- CuAgHgSnS$_2$Se$_2$ [No. 1]: r²SCAN heat of formation -0.3 eV per atom
- Zr2Ti2C3 [C2/m], (010) surface, 6.5 Å film: r²SCAN electronic DOS in a window of about ±0.2 eV centered on the Fermi energy 0.608 states/eV per atom
- LiMgWPd$_9$ [No. 139]: r²SCAN+SOC electronic DOS in a window of about ±0.4 eV centered on the Fermi energy 0.715 states/eV per atom, mixing energy relative to Mg$_2$WPd$_9$ and Li$_2$WPd$_9$ in the P4/mmm structure 3.913 meV atom⁻¹
- SrCrF6 [R-3m], (11-20) surface, 3.6 Å film: PBEsol+SOC (remark: doubtful: it includes the strain energy of another functional's geometry) surface energy γ 0.2 J/m²
- BaMn$_3$As$_3$(0001) surface [No. 176], film thickness 8.2 Å: PBEsol electronic DOS in a window of about ±0.2 eV centered on the Fermi energy 0.687 states/eV per atom, spin polarisation of the electronic states near the Fermi level 48.95 %, maximum atom-resolved spin moment 0.668 Bohr magnetons
- Co2AlSi2 [P-3m1], As substituting for Co, 1 in 12: AM05 (remark: doubtful: it includes the strain energy of another functional's geometry) substitution energy E$_{sub}$ 4.0 eV
- TiPt$_2$Zn$_2$(1 1 0) surface [No. 12], film thickness 9.8 Å: vdW-DF-C09 electronic DOS in a window of about ±0.2 eV centered on the Fermi energy 0.704 states/eV per atom
- ordered Ba$_{0.5}$Sr$_{0.25}$Ca$_{0.25}$S [No. 10]: r²SCAN-L (remark: doubtful) conduction-band effective mass 0.47 m_0